Hf1 O8 Ti2 Zr1 in C2; SCAN (remark: doubtful: it includes the strain energy of another functional's geometry); energy relative to the composition-weighted average of HfTiO4 and ZrTiO4 in their C2 forms 0.840 meV atom⁻¹